Calculations on the reaction MoF6 → MoF5* + F* at a full inhibitor layer of butylphosphonic acid (bound by BuPO3H2 + OH* → PC4H10O3* + H2O; 3.4 per nm²) on amorphous SiO2 with 4.1 OH per nm² (1.45 nm² cell) with HSE06-D3(BJ)//r²SCAN+rVV10 (remark: not checked against measurements; an unconfirmed saddle; one patch of a glass that a learned potential made; the slab has a lower form) yield a transition-state energy (relative to the separated reactants) of 1.09 eV and an activation barrier (from the adsorbed state) of 1.72 eV.
Calculations on the reaction N-H* + MoF6 → N-MoF5* + HF at a full inhibitor layer of acetic acid (bound by AcOH + NH2* → C2H3O2* + NH3; 4.3 per nm²), less one molecule per cell, on NH<sub>2</sub>/NH-terminated amorphous Si<sub>3</sub>N<sub>4</sub> (4.3 NH<sub>2</sub>/nm², 4.3 NH/nm²) (lateral cell area: 1.16 nm²) with HSE06-D3(BJ)//r²SCAN+rVV10 (remark: not checked against measurements; its edge-sharing tetrahedra may be unusually reactive; one patch of a glass that a learned potential made; the slab has a lower form) yield a transition-state energy (relative to the separated reactants) of 0.52 eV, an activation barrier (from the adsorbed state) of 1.21 eV, a shift of the transition-state energy by the inhibitor (inhibited less uninhibited surface, each at its best site) of 1.07 eV, a reaction energy (from the separated reactants to the adsorbed products) of -1.00 eV and a reaction energy (from the separated reactants to the separated products) of -0.59 eV.
Calculations on the reaction Ru(EtCp)2 → C14H17Ru* + H* (by C-H scission; Ru(EtCp)2 = bis(ethylcyclopentadienyl)ruthenium) at a full inhibitor layer of butylphosphonic acid (bound by BuPO3H2 → PC4H10O3* + ½ H2; 5.4 per nm²) on bare W(110) slab (lateral cell area: 1.48 nm²) with rev-vdW-DF2//r²SCAN+rVV10 (remark: not checked against measurements; a structure isn't fully relaxed; from a constrained structure, not a true saddle; the inhibitors move aside, over an unknown barrier) yield a transition-state energy (relative to the separated reactants) of 6.05 eV, an activation barrier (from the adsorbed state) of 6.54 eV and a shift of the transition-state energy by the inhibitor (inhibited less uninhibited surface, each at its best site) of 9.50 eV.
With r²SCAN+rVV10, we obtain for the reaction [C6H5N]H* + Hf(NMe2)4 → [C6H5N]Hf(NMe2)3* + HNMe2 (Hf(NMe2)4 = tetrakis(dimethylamido)hafnium) at a full inhibitor layer of aniline (bound by aniline + OH* → C6H6N* + H2O; 4.5 per nm²), less one molecule per cell, on amorphous Al2O3 with 7.2 OH per nm² (1.11 nm² cell) (remark: not checked against measurements; one patch of a glass that a learned potential made; the slab has a lower form) a transition-state energy (relative to the separated reactants) of 0.97 eV, an activation barrier (from the adsorbed state) of 1.73 eV, a reaction energy (from the separated reactants to the adsorbed products) of 0.54 eV and a reaction energy (from the separated reactants to the separated products) of 0.34 eV.
With rev-vdW-DF2//r²SCAN+rVV10, we obtain for the reaction [C6H6N]* + Hf(MeCp)2Me(OMe) → Me* + [C6H6N]Hf(MeCp)2(OMe) (Hf(MeCp)2Me(OMe) = methoxo(methyl)bis(methylcyclopentadienyl)hafnium) at a full inhibitor layer of aniline (bound by aniline + OH* → C6H6N* + H2O; 4.2 per nm²) on amorphous HfO<sub>2</sub> surface with an OH density of 6.7 nm⁻² (lateral cell area: 1.19 nm²) (remark: not checked against measurements; a higher saddle may lie on the way; from a constrained structure, not a true saddle; one patch of a glass that a learned potential made) a transition-state energy (relative to the separated reactants) of 1.97 eV and an activation barrier (from the adsorbed state) of 2.66 eV.
Calculations on the reaction RuO4 → RuO3* + O* at a full inhibitor layer of 2,2,6,6-tetramethyl-3,5-heptanedione (enol) (bound by Hthd → C11H19O2* + ½ H2; 1.9 per nm²) on bare Ru(0001) slab (lateral cell area: 1.57 nm²) with rev-vdW-DF2//r²SCAN+rVV10 (remark: not checked against measurements; from a constrained structure, not a true saddle; the inhibitors move aside, over an unknown barrier; the top may be a constrained point on the way into the layer) yield a transition-state energy (relative to the separated reactants) of -0.59 eV and a shift of the transition-state energy by the inhibitor (inhibited less uninhibited surface, each at its best site) of 3.95 eV.